{"compound": "(010)-oriented orthorhombic Au2Ag surface", "space_group": "Immm", "system": "d_slab = 4.1 Å", "method": "PET-OMat-S (machine-learned potential)", "surface energy σ [J/m^2]": 0.9}
{"compound": "(010)-oriented monoclinic Ga3Al2AsSb4 surface", "space_group": "Cm", "system": "d_slab = 4.3 Å", "method": "PET-OMAD-S (machine-learned potential)", "surface energy σ [J/m^2]": 0.5}